First-principles data

rhombohedral UCdO4, +1.5% biaxial strain in the (0001) plane; r2SCAN+SOC; hole mass (harmonic mean over directions): 1.622 m_e; energy relative to the unstrained cell: 3.622 meV/atom; mean in-plane stress, positive in tension: 2.997 GPa
C3H3IO2 [Cmce], at 1.5 GPa; r2SCAN+rVV10; hole mass (harmonic mean over directions): 2.304 m_e